Simulation summary

1. Ga₄SiO₈ [C2/m], (001) slab, film thickness 22.6 Å: HISS VBM depth below vacuum 8.45 eV
2. CuKTe [P6₃/mmc], (112̄0) slab, film thickness 6.6 Å: HSE12s VBM depth below vacuum 4.92 eV
3. ordered Zr₀.₂₅Ti₀.₇₅Se₂, two-dimensional (2D) nanosheet: HSE12 VBM depth below vacuum 5.72 eV
4. ordered Mg₀.₅Zn₀.₅Se [I4̄2d], (110) slab, film thickness 4.1 Å: HSE06 VBM depth below vacuum 6.79 eV
5. Mg2Zn2Se3Te [Cm], (010) surface, 6.3 Å film: MS1 VBM depth below vacuum 5.87 eV
6. InTlF₃ [C2/m], (110) slab, film thickness 8.4 Å: r2SCAN VBM depth below vacuum 6.21 eV
7. Sb2SSe2 [R-3m], sheet, 1 layer: TASK VBM depth below vacuum 5.47 eV
8. Ag₂S₃ [Fdd2], (100) slab, film thickness 9.0 Å: r2SCAN+D4 VBM depth below vacuum 5.62 eV
9. Hg₂CdS₃ [Imm2], (100) slab, film thickness 6.2 Å: PBEsol VBM depth below vacuum 5.63 eV
10. GaI₂ [C2], (100) slab, film thickness 16.5 Å: HSE06 VBM depth below vacuum 6.95 eV
11. ordered Ba₀.₅Sr₀.₅ZrO₃ [I4̄2m], (100) slab, film thickness 5.8 Å: PBE0@PBE VBM depth below vacuum 6.64 eV
12. GaHg₂CsTe₄ [I222], (001) slab, film thickness 4.7 Å: HSE06 VBM depth below vacuum 5.68 eV